crystal, symmetry, theory, magnetic moment per atom [μB/atom]
K3PtO4, I4/mmm, DFT-r2SCAN, 0.0
GeS (germanium monosulfide), P4_2/mnm, DFT-r2SCAN, 0.0
Zn38PdO40, P3m1, DFT-HSE06, 0.0
Ca5Mn2O8, Immm, r²SCAN+U, 0.0
Li7Ag5Sc4Sn4O20, C2/m, r²SCAN+rVV10, 0.0
PbS3, P-42_1m, r²SCAN+rVV10, 0.0
RbK2Pt8, P6_3/mmc, DFT-r2SCAN, 0.0
GeMoO5, P2/c, r²SCAN+U+rVV10, 0.0
TlAgF2, Pnma, DFT-r2SCAN, 0.0
telluropalladinite (Pd9Te4), -, DFT-r2SCAN, 0.0
YAsP4, P2_1/m, DFT-r2SCAN, 0.0
Ca7PbSe6S2, P4/mmm, r²SCAN+rVV10, 0.0
ilmenite-type calcium metaplumbate, -, DFT-r2SCAN, 0.0
CsMgBeAl7V2O18, R3m, DFT-r2SCAN, 0.0
monoclinic lithium boron nitride, -, DFT-r2SCAN, 0.0
ScNiRhIn, F-43m, DFT-r2SCAN, 0.0